DFT results

## methylated amorphous SiO2 with 2.8 Si-CH3/nm² and 1.4 OH/nm² (model of SiOCH), H2 adsorbed on a full inhibitor layer of (dimethylamino)dimethyl(octyl)silane (bound by SiMe2(nOct)(NMe2) + H* → SiC10H23* + C2H7N; 0.7 per nm²), 1.45 nm² cell, gas at 10 Pa
transition-state theory on rev-vdW-DF2//r2SCAN+rVV10 results
remark: r2SCAN+rVV10 missed its lab check on layers' densities and losses; one patch of a glass that a learned potential made; the slab may have a lower form
log10 of the equilibrium fractional coverage by the intact molecule at 250 °C, ignoring reactions: -7.8